Simulation summary

compound; symmetry; case; method; result
Cu2GeTe3 (010); Imm2; 12.6 Å thick film; HSE12s; theoretical Eg 0.00 eV
Sr3Mg3Ga8; C2/m; neutral magnesium on the strontium site (site 1 of 2), periodic cell with 28 atoms; DFT-r2SCAN; D(E) averaged from about 0.4 eV below to about 0.4 eV above EF 0.299 states/eV per atom
TiTa8; I4/mmm; (100) surface, 4.9 Å film; r²SCAN+SOC; theoretical Eg 0.00 eV
IrRh5Co8; C2; -; MACE-MPA-0 (machine-learned potential); "isotropic shear modulus μ (Hill approximation) 113.5 GPa; modulus of elasticity (Hill average) 292.6 GPa; frequency of the highest optical mode at Γ in the computed cell 234.6 cm⁻¹; alloy formation enthalpy from the Imm2 parent compounds Ir3Co4 and Rh3Co4 -1.636 meV/atom; Voigt-Reuss-Hill Poisson ratio ν_VRH 0.289; longitudinal sound velocity vl (polycrystalline) 5.885 km/s"